We ran HSE06 on r2SCAN+rVV10 geometries on HfO$_{2}$:Y (Pca2₁, 6.25% cation-site substitution, 1.56% of O sites vacant for charge balance) (film constrained in plane to the (111) net of the polar phase, biaxially strained by +3%, own lowest-energy orientation, alloy modeled by one Hf$_{30}$Y$_{2}$O$_{63}$ SQS) (remark: not checked against measurements) and found that its ΔE relative to the polar Pca2_1 film is 0.0 meV per formula unit.
When an O atom (bonded to 1 In and 2 Ga; 2.81 Å from the defect) at an O vacancy (charge 0; the missing O was bonded to 1 In and 2 Ga; nearest metals Ga at 1.5 Å, Ga at 1.7 Å, In at 2.7 Å, Ga at 3.3 Å and Zn at 3.6 Å) in amorphous multicomponent oxide with In, Ga and Zn cations in a mole ratio of 3:2:1 is calculated with HSE06 on r2SCAN geometries (remark: such values missed their lab check; a learned potential made the glass), the ¹⁷O QCC (C_Q) is 5.36 MHz.
When the ligand transfer F* + ZrCl4 → Cl* + ZrFCl3, which hands Cl to a top La atom (originally bonded to 9 F) on LaF$_{3}$ surface with (0001) orientation (1.33 nm² surface cell) is calculated with RPBE//r2SCAN+rVV10 (remark: not checked against measurements), the ΔE$_{ads}$ before reaction (negative if bound) is -0.02 eV, the energy change of reaction, separated reactants to products after desorption is -0.19 eV, the ΔE$_{rxn}$ (separated reactants → adsorbed products, before desorption) is -0.31 eV and the reaction energy of the product desorption step is 0.12 eV.
When an O vacancy with added F near the interface of amorphous HfO2 on amorphous Al2O3 (0.9 Å into the amorphous HfO2 from interface 1) is calculated with DFT-HSE06 (remark: one site in one model; the defect moves or rebonds away from this site; a lower structure may be missing; not checked against measurements), the binding energy versus interstitial F 5.2 Å into amorphous HfO$_{2}$, positive if bound, p-type limit with E$_{F}$ at the a-HfO$_{2}$ VBM is 0.87 eV and the E$_{b}$ (positive if bound) vs. interstitial F 5.2 Å into amorphous HfO$_{2}$, E$_{F}$ at mid-gap of amorphous HfO$_{2}$ is 0.87 eV.
We ran PBEsol on r2SCAN geometries on K diffusing by the vacancy mechanism in ruthenium (P6$_{3}$/mmc) (occupying the Ru lattice site, associated with a missing Ru atom) (remark: not checked against measurements) and found that its 3D migration barrier is 2.79 eV, its highest saddle-point energy for solute jumps, relative to the most stable solute–vacancy pair is 2.79 eV and its solute–vacancy binding energy (positive = attractive) is 1.61 eV.
When the reaction O-Sb(OEt)2* + H → O-Sb(OEt)(OCHMe)* + H2 (hydrogen abstraction by a radical; following O-H* + Sb(OEt)3 → O-Sb(OEt)2* + EtOH; the grafted Sb is bonded to one O of the surface) on silanol-terminated SiO$_{2}$(101) in the α-cristobalite structure, α$_{OH}$ = 4.9 OH/nm² (single silanols only) (1.63 nm² surface cell) is calculated with rev-vdW-DF2//r2SCAN+rVV10 (remark: not checked against measurements), the activation energy from the adsorbed state is -0.04 eV, the TS energy vs. separated reactants is -0.12 eV, the reverse barrier from the adsorbed products is 0.51 eV and the maximum uphill energy along the full pathway through desorption, from any state to any later one is 0.06 eV.
When the band of the Si-H stretch of SiH bonded to three Si (4 modes per cell) beside the reacting site before the step BCl3(g) → BCl2* + Cl* (at two bonded surface atoms (bare Si and bare Si)) on otherwise H-terminated Si(110) (cell area 1.3 nm²) is calculated with rev-vdW-DF2, the mean bond length ⟨r⟩ of the stretching bonds is 1.508 Å.
We ran r2SCAN ΔSCF on HSE06 geometries on an O atom (bonded to 2 Si at 1.64 to 1.66 Å with an angle of 139°; 2.0 Å from the defect's centre; 0.1 Å into the Si from the Si/SiO2 interface at the channel's lower face) at a Si dangling bond (backed by two Si and one O) with added F (charge 0; 0.2 Å into the amorphous SiO2 from the Si/SiO2 interface at the channel's lower face) in a stack of HfO$_{2}$/nitrided-SiO$_{2}$ gate stack on Si(001) (remark: atoms' shifts narrowly missed their lab check; one small model of the interface) and found that its change in the same atom's O 1s binding energy on introducing the defect is 0.16 eV.
When an In atom (bonded to 5 O; 3.85 Å from the defect) at an O vacancy (charge +2; the missing O was bonded to 1 In and 2 Zn; nearest metals In at 2.2 Å, Zn at 2.3 Å, Zn at 2.5 Å, In at 3.2 Å and In at 3.7 Å) in a-InZnO (In:Zn = 5:1) is calculated with DFT-r2SCAN (remark: such values missed their lab check, which had only other elements; a learned potential made the glass), the ¹¹⁵In quadrupole coupling C_Q (eQV_zz/h) is 200 MHz and the EFG tensor asymmetry is 0.15.
When an O atom (bonded to 1 In and 2 Ga; 3.47 Å from the defect) at interstitial H (charge -1; as a hydroxyl; nearest metals Ga at 2.4 Å, Ga at 2.6 Å, In at 2.7 Å, Ga at 2.9 Å and In at 2.9 Å) in amorphous In-Ga oxide (In:Ga = 1:2) is calculated with DFT-r2SCAN (remark: not checked against measurements; a learned potential made the glass; metals trap two of the electrons, and in HSE06 such forms are almost never as stable as charge +1; includes a lasting rearrangement of the glass; without the cell's charged background, about 0.2 eV higher per unit of positive charge; with the core hole its sign may differ), the initial-state O 1s core-level shift (CLS) from the mean O binding energy in the defect-free film is -0.16 eV and the change in the atom's initial-state O 1s binding energy on introducing the defect is -0.57 eV.
When gaseous Mn2(CO)10 (name: dimanganese decacarbonyl) is calculated with ωB97M-V//ωB97X-D3(BJ) (remark: far from the other functionals; the double hybrid and the other functionals disagree), the adiabatic ionization potential is 7.48 eV.
When the reaction Zr* + 4 F* + 3 HBr(g) → ZrFBr3(g) + 3 HF(g) at the added Zr atom (originally bonded to 6 F) on β-ZrF$_{4}$(100) carrying one extra ZrF$_{4}$ formula unit (1.54 nm² surface cell) is calculated with HSE06-D3(BJ)//r2SCAN+rVV10 (remark: r2SCAN+rVV10 missed its lab check on which materials etch), the energy of the overall reaction per atom removed is 1.97 eV.